Calculated properties

Pt8Au [#139], neutral Au-on-Pt antisite (next to 1 Au and 11 Pt), 27-atom cell, Pt-rich growth conditions by DFT-r2SCAN => ΔEf -0.1 eV
Pt5SiBi [P4/mmm], neutral Pt-on-Bi antisite, 28-atom cell, from the pure elements by DFT-r2SCAN => ΔEf 0.1 eV
RbLiCdS2 [#12], neutral missing S atom (5-fold site), 30-atom supercell, referenced to the pure elements by vdW-DF-cx (remark: doubtful: it includes the strain energy of another functional's geometry) => ΔEf 3.0 eV
Pt2Pd5Al [#55], neutral Pd-on-Al antisite, 32-atom supercell, referenced to the pure elements by DFT-r2SCAN => ΔEf 2.6 eV